| Formula | Symmetry | System | Method | Remark | Surface energy [J/m²] |
|---|---|---|---|---|---|
| NiV₂Cl₆ | R3̄ | (0001) slab | r²SCAN+U | - | 0.0 |
| K₃Cu₃P₂ | R3̄m | (0001) slab | r²SCAN+rVV10 | may be polar | 0.6 |
| KLi₃S₂ | P3̄m1 | (101̄0) slab | r2SCAN | perhaps lowered by a distortion | 0.5 |
| BaBe₂N₂ | I4/mcm | (001) slab | r2SCAN | may be polar | 1.7 |
| MnSO4 | Cmcm | (111) surface | r²SCAN+U | - | 0.5 |
| Na₂CdSiO₄ | I4̄2m | (112) slab | r2SCAN | - | 0.8 |
| LaAsS | Pnma | (100) slab | r²SCAN+rVV10 | - | 0.9 |
| RuTaO₅ | Pbam | (110) slab | r2SCAN | - | 0.9 |
| Mn4Ir2Zn2C | P4/mmm | (001) surface | r2SCAN | - | 1.5 |
| CaC2 | P42/mnm | (111) surface | r2SCAN | - | 0.3 |
| BNO₄ | P2₁ | (101) slab | r²SCAN+rVV10 | - | 0.1 |
| NiFe2O4 | Ima2 | (010) surface | r²SCAN+U | may be polar | 1.4 |
| V₂Fe₃RuBeSi | Pmm2 | (111) slab, ISPIN = 1 | r2SCAN | - | 3.4 |
| GaTcO₄ | I4₁md | (312) slab | r2SCAN | - | 1.2 |
| Hf₃TaFe₈ | P3m1 | (112̄2) slab | r2SCAN | - | 2.6 |
| Mn2TiAl | Fm-3m | (110) surface | r2SCAN | - | 1.8 |